YMgAlGeO6 (P21/c, No. 14) by r²SCAN → magnetization M 0.00 Bohr magnetons per atom